an O vacancy near the interface of orthorhombic HfO2(100) on amorphous Al2O3, 1.9 Å into the amorphous Al2O3 from interface 2, at a site bonded to 3 Al by DFT-HSE06 (remark: one site in one model; shallow levels aren't counted; a lower structure may be missing) -> stable charge state with the Fermi level at the VBM of orthorhombic HfO2 2 e, favored charge state at E_F = E_C of orthorhombic HfO2 0.00 e
near-interface V_O–N defect in the o-HfO2(100)/a-SiO2 stack, 0.7 Å from interface 1, on the orthorhombic HfO2 side by TASK (remark: one site in one model; shallow levels aren't counted; the defect moves or rebonds away from this site; includes a wider rearrangement of the stack; a more oxidized form may be more stable; its depth differs with its charge) -> stable charge state with the Fermi level at the VBM of orthorhombic HfO2 5 e, favored charge state at E_F = E_C of orthorhombic HfO2 -1 e